Calculated properties

elementary step SiH2F2* + * → SiHF2* + H* on CoSi2(111) with Si termination by harmonic transition-state theory on optB88-vdW//rev-vdW-DF2 (remark: the same calculation in rev-vdW-DF2 missed its lab check on barriers; the saddle is mainly another motion than the bond's breaking) -> 200 °C forward rate constant, log10(k/s⁻¹) 7.6, 300 °C forward rate constant, log10(k/s⁻¹) 8.3, 400 °C forward rate constant, log10(k/s⁻¹) 8.9, base-10 logarithm of the per-site reverse rate constant in s⁻¹ at 300 °C and unit coverages 2.1, log10 of the fraction of gas-phase collisions with the surface that lead to reaction at 300 °C -4.6
non-crystalline In-Ga oxide of metal composition In:Ga = 1:2, Ga atom (bonded to 4 O; 3.00 Å from the defect) at interstitial H (charge -1; as a hydroxyl; nearest metals In at 2.6 Å, In at 2.8 Å, Ga at 2.9 Å, Ga at 3.0 Å and Ga at 3.4 Å) by r2SCAN meta-GGA (remark: such values missed their lab check; a learned potential made the glass; metals trap two of the electrons, and in HSE06 such forms are almost never as stable as charge +1) -> ⁷¹Ga quadrupolar coupling constant C_Q 20.8 MHz, EFG asymmetry parameter η 0.71
the gas-phase dissociative ionization e⁻ + HC3N → C2H⁺ + CN + 2 e⁻, parent molecule: cyanoacetylene by B2GP-PLYP-D3(BJ)//ωB97X-D3(BJ) (remark: this method's mean absolute error is over its lab check's limit) -> thermodynamic energy threshold E_thr at 0 K 18.35 eV
pair of neutral H and Mg atoms in vacuum, lowest electronic state found, relative to the separated-atom limit by scalar-relativistic r2SCAN (remark: not checked against measurements) -> interaction energy ΔE_int at 0.25 Å 199.4 eV, interaction energy ΔE_int at 0.3 Å 134.9 eV, interaction energy ΔE_int at 0.35 Å 95.92 eV, interaction energy ΔE_int at 0.4 Å 71.31 eV, interaction energy ΔE_int at 0.45 Å 55.03 eV, interaction energy ΔE_int at 0.5 Å 43.71 eV
Ge (Fd-3m), under a constant hydrostatic pressure of 4 GPa by RPBE -> length of lattice vector a 5.693 Å
perovskite cell of 8 SrTiO3 units with co-substitution of 4 Sr by Y and 4 Ti by Al, single stress-free SQS cell, P1, axes apc ≤ bpc ≤ cpc by r2SCAN+rVV10 (remark: not checked against measurements; the cell is polar, so this may be a frozen ferroelectric's response; omits the quantum motion that keeps real SrTiO3 non-polar; includes local shifts around the defects) -> formal-charge ionic polarization 2.9 μC/cm2
V_O with added S near the a-HfO2/a-In3GaZn2O8 interface, 0.5 Å into the a-In3GaZn2O8 from interface 1 by HSE06 hybrid DFT (remark: one site in one model; a metastable level; the glass itself may hold the carrier; includes a wider rearrangement of the stack; this method missed its lab check) -> thermodynamic charge-state transition energy (+3/+2) measured from the valence band top of amorphous In3GaZn2O8 0.37 eV
dissociative electron attachment to gas-phase MoF6 yielding F⁻ and MoF5 by CCSD(T)//ωB97X-D3(BJ) (remark: not checked against measurements; some of this molecule's thresholds have a large triples correction) -> thermodynamic energy threshold E_thr at 0 K 0.36 eV
gas-phase formation of PF3⁺ from Mo(PF3)⁺ by elimination of atomic Mo by ωB97M-V//ωB97X-D3(BJ) (remark: not checked against measurements) -> energy of dissociation at 0 K 5.40 eV
amorphous TiO2 with 4.1 OH per nm², H2O adsorbed on a full inhibitor layer of ethanol (bound by EtOH + OH* → C2H5O* + H2O; 4.1 per nm²), 1.46 nm² cell, gas at 10 Pa by transition-state theory on HSE06-D3(BJ)//r2SCAN+rVV10 (remark: r2SCAN+rVV10 missed its lab check on layers' densities and losses; one patch of a glass that a learned potential made) -> log10(θ) at adsorption-desorption equilibrium for the intact molecule, 250 °C, reactions ignored -5.5
bond scission of adsorbed RuH(PF2)2(PF3)2 that gives Ru(PF2)2(PF3)2* and H* on ruthenium (0001) by optB88-vdW//rev-vdW-DF2 (remark: this method puts whole depositions too far uphill; a bond is so stretched that an adsorbate may be little more than its pieces) -> reaction energy for separately adsorbed reactants and products -0.19 eV
InGaZnO4 (amorphous), Zn atom (bonded to 4 O at 1.89 to 2.12 Å), defect-free, melt-quenched sample 4 by r2SCAN meta-GGA (remark: such values missed their lab check; a learned potential made the glass) -> ⁶⁷Zn quadrupolar coupling constant C_Q -30.4 MHz, EFG asymmetry parameter η 0.49